Calculated properties

Calculations on the (001) surface of PdSi [Pnma] (MnP-type structure, axes b < a < c, 18.4 Å slab, with a stepped cut in a cell of 6.56 × 6.56 Å at 116°, for the Pd atom 1.78 Å below the outermost atom) with r2SCAN meta-GGA yield a partial charge from Bader analysis of -0.55 e and a minimum Pd-Si distance of 2.357 angstrom.